Calculated properties

Formula & Space group & Case & Functional & S Bader charge [e] & Bader atomic volume of sulfur [Å^3] \\
\hline
AuAl$_{2}$ & Fm-3m & sulfur trapped by the gold vacancy, sulfur with 8 Al in its first coordination shell & r²SCAN & -1.83 & 29.0 \\